We ran r2SCAN+rVV10 on Fr2P2S6 in Immm, No. 71 and found that its volume is 31.0 Å³/atom.

When the V-Ni-Sn compound VNi9Sn2 in P4/mmm, No. 123 is calculated with r²SCAN, the nearest neighbours (Ni–Ni) is 2.45 Å, the nearest neighbours (V–Ni) is 2.45 Å and the nearest neighbours (Ni–Sn) is 2.58 Å.